crystal, case, functional, remark, result
adsorbate-free Ge(100) with buckled Ge-Ge dimers in a p(2×2) arrangement, "C atom (bonded to H and 2 C; one of 2 alike) of intact adsorbed MgCp2, surface concentration Γ = 0.78 nm⁻²", r²SCAN ΔSCF on r²SCAN+rVV10 geometries, "not checked against measurements; partly dissociated, with a bond stretched by over 18%", "initial-state C 1s core-level binding-energy shift (reference: C bonded to H, 2 C and Mg in gaseous MgCp2) 1.10 eV"
bare Mo(110), "C atom (bonded to O and 2 C; one of 2 alike) of intact adsorbed Ru(acac)3, coverage 0.65 per nm²", r²SCAN ΔSCF on r²SCAN+rVV10 geometries, "not checked against measurements; partly dissociated, with a bond stretched by over 18%; at best metastable, as a reacted form is lower", "carbon 1s chemical shift (initial-state part, relative to carbon bonded to 4 H in CH₄ vapour, after adding the work function of the surface without adsorbates) 4.07 eV"
"bare NiSi(010), in the setting Pnma, whose b is the shortest axis", "C atom (bonded to 3 H and N; one of 8 alike) of intact adsorbed Hf(NMe2)4, coverage 0.44 per nm²", r²SCAN ΔSCF on r²SCAN+rVV10 geometries, "not checked against measurements; the thin slab distorts; the surface is metastable, as it has a lower form; partly dissociated, with a bond stretched by over 18%", "initial-state part of the C 1s shift (relative to C bonded to 3 H and N in gaseous Hf(NMe2)4, a mean over 8 such atoms, after adding the adsorbate-free surface's work function) 1.33 eV"
pristine (0001) facet of β-phase Si₃N₄, "C atom (in CHO; bonded to H and O, and to N of the surface) of reacted HCOOH (split into OH (on Si) and CHO (on N and Si)), surface concentration Γ = 0.67 nm⁻²", r²SCAN ΔSCF on r²SCAN+rVV10 geometries, "not checked against measurements; the surface is metastable, as it has a lower form; other products may be lower", ΔEIS(C 1s) relative to C bonded to H and 2 O in gaseous HCOOH 1.38 eV
pristine TiN(100), "C atom (in C9H24HfN3; bonded to 3 H and N; one of 3 alike) of the adsorbed product of the step Hf(NEtMe)4 → Hf(NEtMe)3* + NEtMe*, surface concentration Γ = 0.86 nm⁻²", r²SCAN ΔSCF on r²SCAN+rVV10 geometries, not checked against measurements; the product may have lower forms, "initial-state part of the C 1s shift (relative to C bonded to 3 H and N in gaseous Hf(NEtMe)4, a mean over 4 such atoms, after adding the adsorbate-free surface's work function) 0.58 eV"